Simulation summary

Compound & Symmetry & Case & Method & Remark & Result \\
\hline
CaPbSn2Te4 & #74 & Imma chemical order, 46% hetero-pairs & hybrid DFT (HSE06) & - & density 6.242 g/cm³; mean distance to the nearest neighbour 3.193 Å; lattice constant a 9.069 Å; lattice constant b 9.091 Å; lattice constant c 12.85 Å \\
MnCo2Ni & I-4m2 & - & DFT (LDA) & - & bulk modulus 267 GPa \\
Mg2RuPdZn & #44 & - & MACE-MPA-0 (machine-learned potential) & doubtful: it relaxed to a cell whose proportions differ from the given one's by over 8%; without LO-TO splitting & highest zone-center phonon 266 cm-1 \\
Sr2In2Se5 & Ima2 & - & hybrid DFT (HSE06) & - & calculated band gap 0.83 eV \\
SnReS4 & #10 & - & optB88-vdW & - & volume 20.9 Å³/atom \\
C6H2Cl2N2O & #19 & fixed C6H2Br2N2O cell & r2SCAN+rVV10 & - & electron effective mass 4.64 m_e \\
TbMnSb2 & #129 & (001) plane strained biaxially by +2.4% & DFT-PBEsol & - & volume 22.9 Å³/atom \\
C18H12Br4 & #2 & 8 GPa & r2SCAN+D3(BJ) & without LO-TO splitting & highest zone-center phonon 3271 cm-1 \\
Ga3Se2S & P3m1 & at 8 GPa & mBEEF & - & calculated smallest direct gap 1.780 eV \\
MnRuZn4 & Immm & - & PBEsol+DMFT & not the ground state & largest lasting moment of a d shell in the paramagnet 3.380 μB; largest instantaneous moment of a d shell 3.528 μB \\
FePd8 & I4/mmm & spins alternating (101) planes & DFT-PBEsol & - & volume 14.3 Å³/atom \\
InAl2P2As & #44 & - & hybrid DFT (HSE06) & - & calculated band gap 2.00 eV \\